Relaxed structures from a DFT study of Ru(dmpd)2 adsorbed on Ru(0001) precovered with 1.3 dmpd per nm²

They can include metastable forms and reference structures, such as a clean host or a free molecule. Learned potentials proposed many of the starting structures, and made any amorphous part.

A slab (C28H44Ru101), relaxed in rev-vdW-DF2 with the first 50 atoms held:
173
Lattice="13.5531 0 0 -6.7765 11.7373 0 0 0 30" pbc="T T F"
Ru 0 1.565 6
Ru 2.711 1.565 6
Ru 5.421 1.565 6
Ru 8.132 1.565 6
Ru 10.842 1.565 6
Ru -1.355 3.912 6
Ru 1.355 3.912 6
Ru 4.066 3.912 6
Ru 6.777 3.912 6
Ru 9.487 3.912 6
Ru -2.711 6.26 6
Ru 0 6.26 6
Ru 2.711 6.26 6
Ru 5.421 6.26 6
Ru 8.132 6.26 6
Ru -4.066 8.607 6
Ru -1.355 8.607 6
Ru 1.355 8.607 6
Ru 4.066 8.607 6
Ru 6.776 8.607 6
Ru -5.421 10.955 6
Ru -2.711 10.955 6
Ru 0 10.955 6
Ru 2.711 10.955 6
Ru 5.421 10.955 6
Ru 1.355 0.782 8.138
Ru 4.066 0.782 8.138
Ru 6.777 0.782 8.138
Ru 9.487 0.782 8.138
Ru 12.198 0.782 8.138
Ru 0 3.13 8.138
Ru 2.711 3.13 8.138
Ru 5.421 3.13 8.138
Ru 8.132 3.13 8.138
Ru 10.843 3.13 8.138
Ru -1.355 5.477 8.138
Ru 1.355 5.477 8.138
Ru 4.066 5.477 8.138
Ru 6.777 5.477 8.138
Ru 9.487 5.477 8.138
Ru -2.711 7.825 8.138
Ru 0 7.825 8.138
Ru 2.711 7.825 8.138
Ru 5.421 7.825 8.138
Ru 8.132 7.825 8.138
Ru -4.066 10.172 8.138
Ru -1.355 10.172 8.138
Ru 1.355 10.172 8.138
Ru 4.066 10.172 8.138
Ru 6.777 10.172 8.138
Ru 8.132 1.569 10.24
Ru -0.004 6.276 10.247
Ru 1.363 8.61 10.234
Ru -0.002 1.565 10.257
Ru 2.717 1.566 10.264
Ru 5.427 1.563 10.285
Ru 10.837 1.563 10.281
Ru -1.352 3.912 10.282
Ru 1.352 3.914 10.273
Ru 4.062 3.914 10.275
Ru 6.79 3.903 10.306
Ru 9.473 3.906 10.285
Ru 5.417 6.25 10.28
Ru -2.73 6.265 10.269
Ru 2.709 6.257 10.279
Ru 8.134 6.252 10.266
Ru -4.073 8.614 10.277
Ru -1.355 8.6 10.271
Ru 4.076 8.613 10.284
Ru 6.771 8.613 10.266
Ru -5.415 10.943 10.257
Ru -0.001 10.946 10.272
Ru 2.716 10.95 10.28
Ru -2.712 10.954 10.285
Ru 5.423 10.952 10.274
Ru 9.497 0.747 12.345
Ru 1.373 0.791 12.337
Ru 4.066 0.759 12.329
Ru 6.783 0.759 12.341
Ru 12.197 0.793 12.347
Ru 2.73 3.103 12.313
Ru 10.868 3.131 12.323
Ru -1.386 5.482 12.345
Ru 4.062 5.454 12.328
Ru 6.763 5.474 12.341
Ru 9.525 5.483 12.324
Ru -2.715 7.824 12.324
Ru 5.392 7.788 12.35
Ru -1.375 10.181 12.327
Ru 1.355 10.158 12.329
Ru 4.034 10.187 12.329
Ru 0.03 3.125 12.375
Ru 5.384 3.144 12.365
Ru 1.366 5.42 12.412
Ru 2.732 7.821 12.357
Ru 8.14 7.788 12.419
Ru -0.012 7.865 12.438
Ru -4.014 10.174 12.353
Ru 6.733 10.196 12.445
Ru 8.163 3.135 12.48
C 0.062 0.001 14.117
C 8.148 1.67 14.1
H 5.668 2.246 14.187
C 0.103 5.919 14.195
C 6.839 7.24 14.152
C 1.309 8.175 14.192
H 1.069 0.491 14.335
H 9.012 0.955 14.304
H -0.991 5.545 14.262
H 2.335 7.677 14.284
H 5.804 7.691 14.299
H 7.192 1.101 14.396
C 7.909 9.523 14.357
H 12.807 0.657 14.518
H 10.595 2.583 14.535
C 0.44 3.479 14.464
C 1.014 4.855 14.541
C 0.148 7.36 14.514
C 7.976 8.072 14.537
H -4.66 10.04 14.505
H 6.844 6.226 14.593
C 6.736 10.344 14.566
C 8.448 2.991 14.744
H 1.339 9.156 14.694
H 1.13 2.732 14.885
H -0.542 3.392 14.968
C 5.377 2.792 15.12
H 10.196 4.234 15.108
H 4.65 10.331 15.132
C 9.899 3.177 15.17
H 9.273 6.489 15.247
H 2.945 4.356 15.347
H 4.311 2.724 15.352
H -3.629 8.139 15.433
H -1.028 8.932 15.429
C 2.134 5.075 15.528
H 2.567 6.083 15.484
H -1.778 7.317 15.469
C 9.009 7.532 15.486
C -0.826 7.858 15.55
C 5.627 10.006 15.53
C 7.56 3.803 15.577
H -2.074 10.952 15.647
C 6.148 3.838 15.7
H 5.565 8.936 15.763
H 5.081 5.689 15.919
H 2.383 11.028 15.943
H 10.055 2.837 16.211
H 8.095 4.566 16.154
H 3.622 0.443 16.34
Ru 6.864 1.889 16.424
H 8.635 7.572 16.529
H 5.802 10.543 16.481
H 0.163 10.658 16.524
H 1.756 4.907 16.556
C 5.51 4.898 16.558
H -0.424 7.686 16.568
C -2.373 11.446 16.585
H 10.154 0.547 16.728
C 2.582 11.544 16.896
H 4.687 4.486 17.158
H 6.242 5.357 17.238
C 0.088 11.551 17.155
C 5.564 0.38 17.275
H -2.826 10.69 17.251
C 8.121 0.451 17.475
H 2.981 10.795 17.603
H 4.457 2.149 17.79
C 5.423 1.653 17.942
C 8.221 1.702 18.149
H 9.217 2.156 18.144
H 5.812 1.795 18.953
H 7.649 1.942 19.043
